Computed values

## ordered Ba0.5Ca0.5Sb2O6 [P-31m]
MACE-MPA-0 (machine-learned potential) results
formation enthalpy: -2.09 eV per atom